First-principles data

rev-vdW-DF2//r2SCAN+rVV10 run on bare TiSi₂(001) in the C54 phase, reaction Ru(C6H6)(chd) → Ru(C6H6)* + chd* (Ru(C6H6)(chd) = (benzene)(1,3-cyclohexadiene)ruthenium), in-plane cell area 1.57 nm² (remark: r2SCAN+rVV10 missed its lab check on barriers; from a constrained structure, not a true saddle; the adsorbed molecule has a nearly broken bond; the slab has a lower form) finished: surface reaction barrier starting from the adsorbed state = 0.89 eV
ωB97M-V//r2SCAN+rVV10 run on W native oxide, modeled as a-WO₃ with 4.1 OH/nm², reaction C4H10O3P* + H* → BuPO3H2 at a full inhibitor layer of butylphosphonic acid (bound by BuPO3H2 + OH* → PC4H10O3* + H2O; 1.4 per nm²), in-plane cell area 1.46 nm² (remark: r2SCAN+rVV10 missed its lab check on layers' densities and losses; one patch of a glass that a learned potential made; the reference surface relaxed to a lower form) finished: reaction barrier = 0.22 eV, reaction energy excluding product desorption = 0.18 eV, ΔE_rxn (separated products) = 2.66 eV, reaction energy for desorption of the gaseous product = 2.48 eV